First-principles data

According to r²SCAN, hexagonal intermetallic Hf6CoBi2 [P-62m] has a density of 13.45 g/cm³, an energy above competing phases of -19 meV/atom, a cohesive energy of 5.54 eV/atom and a states at Fermi level of 0.55 per eV per atom. Experiment gives LiYF4 (I41/a) a density of 3.99 g/cm³ (scheelite, 300 K). At the r²SCAN level, LiYF4 [I41/a] shows a density of 4.00 g/cm³, an energy above competing phases of -10 meV/atom and a cohesive energy of 5.59 eV/atom. At the optB86b-vdW level, Hg2PdF4 [Immm] shows a density of 7.65 g/cm³ and an energy above competing phases of 45 meV/atom. When CuInTe2 (I-42d) is measured, the density is 6.1 g/cm³ (chalcopyrite). According to rev-vdW-DF2, chalcopyrite copper indium telluride has a density of 5.86 g/cm³ and an energy above competing phases of -24 meV/atom. According to rev-vdW-DF2, hexagonal potassium niobium oxide KNbO2 [P6_3/mmc] has a density of 5.39 g/cm³ and an energy above competing phases of 8 meV/atom. According to r²SCAN+rVV10, CaMgTe2 [Pmc21] has a density of 3.76 g/cm³, an energy above competing phases of 153 meV/atom and a cohesive energy of 3.58 eV/atom. At the r²SCAN level, RbAu3Te2 [P-3m1] shows a density of 7.55 g/cm³, an energy above competing phases of 21 meV/atom and a cohesive energy of 3.00 eV/atom. According to r²SCAN+rVV10, orthorhombic lanthanum nickel carbide (LaNiC2) [Amm2] has a density of 6.68 g/cm³, an energy above competing phases of -46 meV/atom, a cohesive energy of 6.50 eV/atom and a states at Fermi level of 0.51 per eV per atom. At the r²SCAN level, cubic rubidium lutetium zinc fluoride RbLuZnF6 [F-43m] shows a density of 5.03 g/cm³, an energy above competing phases of 73 meV/atom and a cohesive energy of 4.77 eV/atom. At the r²SCAN level, Bi2ThO5 [C2/m] shows a density of 9.16 g/cm³, an energy above competing phases of 53 meV/atom and a cohesive energy of 5.41 eV/atom. At the r²SCAN+rVV10 level, orthorhombic Ba2BiBrCl6 [Imm2] shows a density of 4.50 g/cm³, an energy above competing phases of 99 meV/atom and a cohesive energy of 3.80 eV/atom. At the r²SCAN level, Tl2Pb2Ge2O7 [P-3m1] shows a density of 7.57 g/cm³, an energy above competing phases of 17 meV/atom and a cohesive energy of 4.31 eV/atom. At the r²SCAN+rVV10 level, trigonal NaCoP2S6 [P312] shows a density of 2.77 g/cm³, an energy above competing phases of 46 meV/atom and a cohesive energy of 3.68 eV/atom. At the r²SCAN+U level, monoclinic Li2MnO2F [C2/m] shows a density of 3.73 g/cm³ and an energy above competing phases of 20 meV/atom. According to r²SCAN+U, monoclinic lithium cobalt oxide Li2Co3O6 [C2/m] has a density of 4.94 g/cm³ and an energy above competing phases of 32 meV/atom. According to r²SCAN+rVV10, Sr4H4I3Br [P3m1] has a density of 3.85 g/cm³, an energy above competing phases of 150 meV/atom and a cohesive energy of 3.21 eV/atom. At the r²SCAN level, monoclinic ordered GeI0.5Cl1.5 [Pm] shows a density of 2.92 g/cm³, an energy above competing phases of 25 meV/atom and a cohesive energy of 2.89 eV/atom. At the r²SCAN+rVV10 level, tetragonal intermetallic Li5BaCd [P4/mmm] shows a density of 2.63 g/cm³, a cohesive energy of 1.71 eV/atom and a states at Fermi level of 0.581 per eV per atom. At the GGA-PBEsol level, orthorhombic potassium thorium nitride KTh2N3 [Immm] shows a density of 8.51 g/cm³. At the r²SCAN level, tetragonal cesium sodium barium hydride CsNaBaH4 [I4mm] shows a density of 3.51 g/cm³, an energy above competing phases of 12 meV/atom and a cohesive energy of 2.30 eV/atom. According to GGA-PBEsol, Ti3InH [P63/mmc] has a density of 6.10 g/cm³ and a states at Fermi level of 0.91 per eV per atom. At the r²SCAN+rVV10 level, hexagonal potassium zinc antimonide KZnSb [P-6m2] shows a density of 4.07 g/cm³, an energy above competing phases of 13 meV/atom and a cohesive energy of 2.29 eV/atom. According to r²SCAN+D4, tetragonal lithium iodide LiI3 [P4_2/mcm] has a density of 3.42 g/cm³. According to GGA-PBEsol, rhombohedral potassium gold phosphide K3Au3P2 [R-3m] has a density of 6.15 g/cm³. At the LDA level, K2Au3Tl [Pmma] shows a density of 9.27 g/cm³ and a states at Fermi level of 0.11 per eV per atom. According to r²SCAN, orthorhombic Ca4MgSi2N6 [Fddd] has a density of 3.08 g/cm³, an energy above competing phases of -6 meV/atom and a cohesive energy of 5.03 eV/atom. According to r²SCAN+rVV10, BeV2O6 [C2] has a density of 2.87 g/cm³, an energy above competing phases of 13 meV/atom and a cohesive energy of 6.03 eV/atom. At the GGA-PBEsol level, monoclinic ruthenium rhodium germanide Ru3Rh3Ge8 [C2] shows a density of 9.11 g/cm³ and a states at Fermi level of 0.44 per eV per atom. At the GGA-PBE level, orthorhombic cerium cobalt boride CeCo2B6 [Immm] shows a density of 6.62 g/cm³, an energy above competing phases of 31 meV/atom, a cohesive energy of 6.27 eV/atom and a states at Fermi level of 0.75 per eV per atom. When GaS (hexagonal (lamellar), P63/mmc) is measured, the density is 3.86 g/cm³. According to r²SCAN, orthorhombic gallium(II) sulfide (GaS) [Pnnm] has a density of 3.70 g/cm³ and an energy above competing phases of 65 meV/atom. At the r²SCAN+rVV10 level, cubic cesium lithium chromium chloride Cs2LiCrCl6 [Fm-3m] shows a density of 3.56 g/cm³, an energy above competing phases of 30 meV/atom and a cohesive energy of 3.54 eV/atom. In the lab, ZrF4 (C2/c) shows a cohesive energy of 5.85 eV per atom (heats of formation). In the lab, ZrF4 (monoclinic, C2/c) shows a density of 4.6 g/cm³ (single crystal). According to r²SCAN, monoclinic zirconium tetrafluoride (ZrF4) [P2_1/c] has a density of 4.62 g/cm³, an energy above competing phases of -1166 meV/atom and a cohesive energy of 5.89 eV/atom.